At the rev-vdW-DF2 level, the reaction NH3* → NH2* + H* on Rh(211) precovered with 1.7 hfac per nm² (1.78 nm² cell, hfac: hexafluoroacetylacetonate) (remark: this method missed its lab check on clean surfaces' barriers; the layer has a lower arrangement that the search missed; the search may have missed a lower arrangement of the layer; any barrier to entering the layer is left out) shows an energy of the activated complex relative to the reactant in the gas phase of -0.48 eV. At the RPBE//rev-vdW-DF2 level, SiH4* ⟶ SiH3* + H* on a 17.7 nm⁻² Pt-precovered, Si-terminated PtSi(011) surface (b < a < c) (surface cell area 1.58 nm²) (remark: the saddle has no imaginary mode on a rigid slab) shows an energy of the activated complex relative to the reactant in the gas phase of 0.33 eV.